## LaAgSn2 (Cmcm)
r2SCAN meta-GGA results
states at Fermi level with spin-orbit coupling: 0.33 per eV per atom

## Cr2GdO8Y (I-4m2, no. 119)
r2SCAN+U results
mean electron effective mass: 5.30 electron masses